When gaseous (CH2SiCl2)2 (name: 1,1,3,3-tetrachloro-1,3-disilacyclobutane) is calculated with binary-encounter-Bethe (BEB) theory on Hartree-Fock orbitals with an ωB97M-V threshold (remark: not checked against measurements), the energy of the electron-impact ionisation cross-section maximum is 72 eV.
We ran RPBE//rev-vdW-DF2 on the reaction MoCl5(g) + 5 Zn(C2H5)2(g) → Mo(s) + 5 Zn(C2H5)Cl(g) + 5 C2H4(g) + 5/2 H2(g) (remark: this method missed its lab check, putting depositions too far uphill) and found that its electronic energy of reaction is -0.52 eV, its Gibbs free energy of reaction at 200 °C and 1 bar partial pressure of each gas is -5.43 eV, its Gibbs free energy of reaction at 300 °C and 1 bar partial pressure of each gas is -6.30 eV and its Gibbs free energy of reaction at 400 °C and 1 bar partial pressure of each gas is -7.17 eV.
When the Zr_{Si} defect in zinc-blende GeSi (space group F-43m) (modeled as ordered, uncharged defect, with off-centering of the zirconium atom) is calculated with r2SCAN + T-matrix (remark: not checked against measurements; the real, disordered material conducts heat much less well), the resonance frequency for phonon scattering is 2.0 THz.
We ran PBEsol on arsenic diffusing interstitially in InGaZnO4 (space group P2/m) (with its cations ordered, path: the lowest for long-range travel along one line, charge +3) (remark: not checked against measurements) and found that its activation barrier for hopping is 1.27 eV.
We ran HSE06 on r2SCAN+rVV10 geometries on Gd-doped monoclinic Hf0.5Zr0.5O2 (P21/c) with Gd on 6.25% of cation sites and charge-compensating vacancies on 1.56% of O sites (zero stress, one Hf15Zr15Gd2O63 special quasirandom structure (SQS)) (remark: not checked against measurements) and found that its relative energy (polar Pca2_1 phase = 0) is -56.0 meV per formula unit.
We ran LAK on r2SCAN geometries on an O atom (bonded to 3 In and 1 Zn; 2.83 Å from the defect) at an O vacancy (charge 0; the missing O was bonded to 2 In and 2 Zn; nearest metals Zn at 1.8 Å, In at 1.9 Å, Zn at 2.2 Å, In at 2.5 Å and In at 2.9 Å) in amorphous indium gallium zinc oxide with an atomic ratio of In:Ga:Zn = 2:1:2 (remark: such values missed their lab check; a learned potential made the glass; it may ionize in a larger cell) and found that its ¹⁷O quadrupolar coupling constant C_Q is -1.54 MHz.
We ran ωB97X-D3(BJ) on the gas-phase abstraction Ni(tmeda)Cl2 + H → Ni(CH3N(CH2)CH2CH2N(CH3)CH3)Cl2 + H2 (tmeda: tetramethylethylenediamine) and found that its reacting C-H bond length in reactant 1 is 1.10 Å, its C–H Mayer bond order in the first reactant (reacting bond) is 0.94, its Ni Hirshfeld charge (first reactant) is 0.28 e and its partial charge on the reacting carbon atom of the first reactant (Hirshfeld) is -0.06 e.
We ran r2SCAN+rVV10 on the reaction Ru(tmm)(CO)3 → Ru(tmm)(CO)2* + CO* (Ru(tmm)(CO)3 = tricarbonyl(trimethylenemethane)ruthenium) at a full inhibitor layer of methanethiol (bound by MeSH → CH3S* + ½ H2; 6.1 per nm²), less one molecule per cell, on clean (111) facet of Cu (A = 1.48 nm² per cell) (remark: not checked against measurements; a spectator ligand has slipped on or left its metal; an unconfirmed saddle; the inhibitors move aside, over an unknown barrier; the top may be a constrained point on the way into the layer) and found that its TS energy relative to separated reactants is 0.86 eV, its ETS − EIS, with the adsorbed state as initial state (IS) is 1.67 eV and its ETS(inhibited) − ETS(uninhibited), each at its best site is 1.61 eV.
We ran r2SCAN+rVV10 on a shorted FeCAP made of (001)-oriented Pca21 Hf0.5Zr0.5O2 and (111)-oriented, titanium-terminated TiN electrodes (abrupt-interface monodomain model, ordered alloy 8 cation planes thick, TiN (rock salt) epitaxially strained to the film, P vs. cubic fluorite, added N coverage of 1/2 per outermost cation at the upper interface, P toward the upper interface) (remark: not checked against measurements; a band edge is near the Fermi level in r2SCAN+rVV10, so carriers may spill into the film) and found that its polarisation perpendicular to the film for its central atomic structure at E = 0, relative to Fm-3m fluorite is 48.6 μC cm⁻² and its dielectric displacement at the film centre is 47.2 μC cm⁻².
We ran r2SCAN+rVV10 on Sc-doped wurtzite GaN with Sc on 8.33% of cation sites ((0001) thin film under -2% biaxial strain, one quasirandom Ga44Sc4N48 supercell, monodomain state) (remark: this method missed its lab check) and found that its out-of-plane d33,f of a substrate-clamped film is 1.66 pm/V.
When an O atom (bonded to 1 H at 0.96 Å and 1 Si at 1.61 Å with an angle of 120°; 5.4 Å into the amorphous SiO2 from the interface) in a stack of (001)Si/SiO2 structure at 1.5% equibiaxial compressive strain is calculated with HSE06 (remark: one small model of the interface), the ground-state intrinsic atomic orbital charge q_IAO of O is -0.86 e.
When an additional ruthenium atom in the amorphous Nb2O5 matrix (net charge 0, mean of the cells) is calculated with r2SCAN (remark: a learned potential made the glass), the Bader charge of Ru in the initial-state minimum before the hop is 0.71 e, the total spin moment at the initial state (IS) of the hop is 0 Bohr magnetons, the distance from Ru to its nearest atom at the start of migration is 2.02 Å and the host strain energy at the start of the migration path is 2.92 eV.
We ran RPBE//rev-vdW-DF2 on VAl3(213) surface (space group I4/mmm) (outer planes as cut: Al/Al/Al/V at depths of 0.0/0.4/0.7/1.1 Å, axes: 3.8 × 3.8 × 8.3 Å) (remark: not checked against measurements) and found that its γ_surf (at mid-range chemical potentials) is 1.57 J m⁻².
We ran ωB97X-D3(BJ) on the reactant-side complex (gas-phase ligand exchange, Al(CH3)2Cl + SiH2Cl2 → Al(CH3)Cl2 + SiH2ClCH3) (spin singlet) and found that its entropy relative to the separated reactants at 298 K and 1 bar is -158.0 J/(mol K) and its overall charge on the first reactant's atoms by Hirshfeld (stockholder) partitioning is -0.17 e.
We ran rev-vdW-DF2 on the reaction acac* → CH3C(O)CHC(CH2)O* + H* on Ru(0001) (acac: acetylacetonate) and found that its dTS(C-H), breaking bond is 1.43 Å, its imaginary frequency of the transition state (magnitude, rigid slab) is 772 1/cm, its Bader charge on the adsorbate in the transition state (net) is -0.86 e and its zero-point vibrational energy correction to the forward reaction barrier is -0.16 eV.
We ran r2SCAN ΔSCF on an In atom (with a share of the trapped electrons; neighbours O at 2.15, 2.15, 2.22 and 2.30 Å; nearest metal In at 2.98 Å; 1.91 Å from the defect) at an O vacancy (charge 0; the missing O was bonded to 4 In; nearest metals In at 1.7 Å, In at 1.9 Å, In at 2.4 Å, In at 2.7 Å and In at 3.5 Å) in amorphous In-Ga-Zn oxide (In:Ga:Zn = 4:1:1) (remark: not checked against measurements; a learned potential made the glass) and found that its In 3d chemical shift in binding energy, referenced to the average of all In sites in the defect-free film is -0.24 eV.